Crystal, Case, Functional, Remark, Result
a-InGaZnO (In:Ga:Zn = 3:2:1), "In atom (bonded to 6 O at 2.10 to 2.43 Å), melt-quench model no. 6, without defects", HSE06 on r²SCAN geometries, "such values missed their lab check, which had only other elements; a learned potential made the glass; the sign means little, as η is near 1", quadrupole coupling constant C_Q of ¹¹⁵In 237 MHz
amorphous In-Zn oxide (In:Zn = 2:1), "In atom (bonded to 5 O; 3.96 Å from the defect) at an O vacancy holding two H (charge +2; as one H on metal and a hydroxyl; the missing O was bonded to 4 In; nearest metals In at 1.9 Å, In at 2.4 Å, In at 2.5 Å, In at 2.9 Å and Zn at 3.5 Å)", HSE06 on r²SCAN geometries, "such values missed their lab check, which had only other elements; a learned potential made the glass", quadrupole coupling constant C_Q of ¹¹⁵In 435 MHz
amorphous oxide of In and Ga in the atomic ratio 2:1, "In atom (bonded to 6 O; 3.64 Å from the defect) at an O vacancy holding two H (charge 0; as two H on metals; the missing O was bonded to 2 In and 2 Ga; nearest metals Ga at 2.0 Å, Ga at 2.0 Å, In at 2.6 Å, In at 2.6 Å and Ga at 3.5 Å)", r2SCAN, "such values missed their lab check, which had only other elements; a learned potential made the glass", quadrupole coupling constant C_Q of ¹¹⁵In 168 MHz; asymmetry parameter of the nuclear quadrupole interaction 0.19